{"compound": "HfTiTe₃Se", "system": "atomically thin sheet", "method": "GGA-PBE", "DOS within ~0.4 eV of EF [states/eV per atom]": 0.350, "mixing enthalpy ΔH_mix with respect to HfTiSe₄ and HfTiTe₄ in the same 2D structure [meV per atom]": 3.502}
{"compound": "ZrBr3", "space_group": "P63/mcm", "system": "I substituting for Br, 16.7% I", "method": "PW91", "remark": "doubtful", "DOS within ~0.4 eV of EF [states/eV per atom]": 0.326}
{"compound": "Si₃C", "space_group": "R3m", "system": "substitutional B on the C site, 25% B", "method": "GGA-PBEsol", "remark": "doubtful", "DOS within ~0.4 eV of EF [states/eV per atom]": 0.169}
{"compound": "In₂S₂Se", "space_group": "Cc", "method": "revTPSS", "remark": "doubtful", "DOS within ~0.4 eV of EF [states/eV per atom]": 0.013}
{"compound": "SnGe₇C₄", "space_group": "Cm", "system": "substitutional Ga on the C site (site 2 of 4), 8.33% Ga", "method": "r²SCAN", "DOS within ~0.4 eV of EF [states/eV per atom]": 0.087}
{"compound": "Si₄Ge₃Sn", "space_group": "P3m1", "method": "r²SCAN", "DOS within ~0.4 eV of EF [states/eV per atom]": 0.084}
{"compound": "NbWS₃Se", "space_group": "P3m1", "system": "under +2% of biaxial strain in the (0001) plane", "method": "GFN1-xTB (tight binding)", "DOS within ~0.4 eV of EF [states/eV per atom]": 0.503}
{"compound": "NbWSe₃Te", "space_group": "P3m1", "method": "GGA-PBE", "remark": "doubtful", "DOS within ~0.4 eV of EF [states/eV per atom]": 0.458}
{"compound": "HfZr₇N₈", "space_group": "I4/mmm", "system": "substitutional Sn on the Zr site (site 3 of 3), 14.3% Sn", "method": "rSCAN", "DOS within ~0.4 eV of EF [states/eV per atom]": 0.303}
{"compound": "LiMoN₂", "space_group": "Cm", "system": "substitutional Ru on the Mo site, under +2% of biaxial strain in the (10-10) plane (on the ordered crystal's own axes), 25% Ru", "method": "GGA-PBE", "DOS within ~0.4 eV of EF [states/eV per atom]": 0.219}
{"compound": "rock-salt YSe", "space_group": "Fm-3m", "method": "GGA-PBE", "remark": "doubtful", "DOS within ~0.4 eV of EF [states/eV per atom]": 0.434}
{"compound": "NbMoN₂", "space_group": "Imm2", "system": "substitutional S on the N site (next to 4 Mo and 2 Nb), 25% S", "method": "RPBE", "DOS within ~0.4 eV of EF [states/eV per atom]": 0.311}
{"compound": "Si₂CGe", "space_group": "P6₃mc", "system": "neutral Si monovacancy (3-fold site), 32-atom cell", "method": "PBEsol+D3", "remark": "doubtful", "DOS within ~0.4 eV of EF [states/eV per atom]": 0.195}
{"compound": "Nb5CN4", "space_group": "I4/m", "system": "neutral Nb vacancy (next to 2 C and 4 N), 30-atom cell", "method": "r²SCAN", "DOS within ~0.4 eV of EF [states/eV per atom]": 0.252}
{"compound": "TiTaAl4", "space_group": "Amm2", "system": "Fe substituting for Al (site 3 of 4), 1 in 24", "method": "r²SCAN", "DOS within ~0.4 eV of EF [states/eV per atom]": 0.388, "spin polarisation near the Fermi level [%]": -3.70, "M_tot per cell [Bohr magnetons]": 2.098, "largest on-site spin moment [Bohr magnetons]": 2.589}
{"compound": "PtPdTe2Se2", "space_group": "P3m1", "system": "neutral Te vacancy (site 4 of 4), 36-atom cell", "method": "GGA-PBEsol", "DOS within ~0.4 eV of EF [states/eV per atom]": 0.367}